Simulation summary

PtCa2Ge2Si (space group #69)
functional: r²SCAN
wavelength of the reflectance dip: 420 nm
dip reflectance: 41 %

Y-Ag-Zn compound Y2Ag4Zn3 (space group #69)
functional: r²SCAN
wavelength of the reflectance dip: 550 nm
dip reflectance: 51 %

CaAgSb (space group P-62m)
functional: r²SCAN
wavelength of the reflectance dip: 420 nm
dip reflectance: 48 %

Mg2RhIn3 (space group Pmma)
functional: r²SCAN
wavelength of the reflectance dip: 480 nm
dip reflectance: 61 %

Y2SnSi2 (space group P4/mbm)
functional: r²SCAN
wavelength of the reflectance dip: 460 nm
dip reflectance: 49 %

calcium platinum copper antimonide Ca2Pt3CuSb4 (space group #115)
functional: r²SCAN
wavelength of the reflectance dip: 540 nm
dip reflectance: 34 %

Sc-Pd-In compound Sc4Pd2In5 (space group #10)
functional: r²SCAN
wavelength of the reflectance dip: 410 nm
dip reflectance: 46 %

CuPSe2 (space group #62)
functional: r²SCAN
wavelength of the reflectance dip: 500 nm
dip reflectance: 27 %

PdAs4 (space group P21/c)
functional: r²SCAN
wavelength of the reflectance dip: 620 nm
dip reflectance: 41 %

Ac-Au-Ga compound AcAuGa6 (space group #123)
functional: r²SCAN
wavelength of the reflectance dip: 720 nm
dip reflectance: 56 %

calcium nickel silicide CaNiSi2 (space group #63)
functional: r²SCAN
wavelength of the reflectance dip: 460 nm
dip reflectance: 37 %

Sc-Rh-Al compound Sc4Rh3Al (space group #123)
functional: r²SCAN
wavelength of the reflectance dip: 510 nm
dip reflectance: 30 %

Y-Mn-Ga compound Y2MnGa6 (space group #225)
functional: r²SCAN
wavelength of the reflectance dip: 530 nm
dip reflectance: 52 %

MgIr2Ge (space group Fm-3m)
functional: r²SCAN
wavelength of the reflectance dip: 480 nm
dip reflectance: 46 %

Mg-Ir-Au compound Mg2IrAu (space group #123)
functional: r²SCAN
wavelength of the reflectance dip: 460 nm
dip reflectance: 52 %

Y5Rh4Au (space group P4/mmm)
functional: r²SCAN
wavelength of the reflectance dip: 490 nm
dip reflectance: 33 %